r²SCAN-L gives Be3HgS4 (P-43m) a conduction-band effective mass of 0.23 m_0.

rSCAN gives In4GaScAs6 (Pmm2) a conduction-band effective mass of 0.08 m_0.

LDA gives cubic perovskite AgTaO3 a conduction-band effective mass of 0.32 m_0.

PBEsol predicts that Li6Sr4TaNbN8 (C2) has a conduction-band effective mass of 0.55 m_0.

TASK predicts that Si3H10Cl2N2O4 (P-1) (remark: doubtful) has a conduction-band effective mass of 1.45 m_0.

r2SCAN predicts that RbYIn2I6 (R3) (remark: doubtful) has a conduction-band effective mass of 1.82 m_0.

vdW-DF-C09 predicts that C9H8BrNS (P-1) (P = 0.5 GPa) (remark: doubtful: the cells may differ in a second way, such as a distortion that only some of them made, so their differences needn't come from the stated change) has a conduction-band effective mass of 2.16 m_0.

PBEsol+D3 gives InB4PSb4 (I-4) (remark: doubtful) a conduction-band effective mass of 0.35 m_0.

SCAN+rVV10 predicts that HfTiS2Se2 (Cm) (remark: doubtful: the gap is so narrow that the bands may be inverted) has a conduction-band effective mass of 0.59 m_0.

MS-B86bl gives POF (P2_1) (remark: doubtful) a conduction-band effective mass of 1.51 m_0.

mTASK predicts that TeSe3O (P1) (+4.5% uniaxial strain along [010]) (remark: doubtful) has a conduction-band effective mass of 0.65 m_0.

TASK gives C6H2B2Cl2O4 (P-1) (P = 4 GPa) (remark: doubtful) a conduction-band effective mass of 1.62 m_0.

v2-sregTM gives ScAg3As2O8 (C2/m) (+0.8% biaxial strain parallel to (100)) a conduction-band effective mass of 0.38 m_0.

LDA gives Na4HgP2 (R-3m) (ε = +1.5% along [0001], all other strain components zero) a conduction-band effective mass of 0.20 m_0.

BEEF-vdW gives Na2CdSTe (P3m1) a conduction-band effective mass of 0.14 m_0.

rev-vdW-DF2 gives VNbO5 (P4/nmm) (+1.5% [100] uniaxial strain) (remark: doubtful) a conduction-band effective mass of 1.48 m_0.

PBEsol gives Li2TlGaSe4 (I-42m) (+1.5% shear, axes [001] and [110]) a conduction-band effective mass of 0.13 m_0.

HSE06 predicts that InVO4 (I4_1/a) has a conduction-band effective mass of 1.01 m_0.

r2SCAN predicts that In4PAs3 (Amm2) (remark: doubtful: the gap is so narrow that the bands may be inverted) has a conduction-band effective mass of 0.02 m_0.

PBEsol gives Yb4Sb2O (I4/mmm) a conduction-band effective mass of 0.12 m_0.

r2SCAN predicts that LaTaN2O (Fmmm) (+3% [100] uniaxial strain) has a conduction-band effective mass of 0.38 m_0.

LAK predicts that Mg2CdZnS4 (P3m1) has a conduction-band effective mass of 0.27 m_0.

LDA predicts that Y3GaO6 (Cmc21) has a conduction-band effective mass of 0.46 m_0.

rev-vdW-DF2 gives GaBr2 (Cm) (remark: doubtful: two programs disagree under rev-vdW-DF2) a conduction-band effective mass of 0.76 m_0.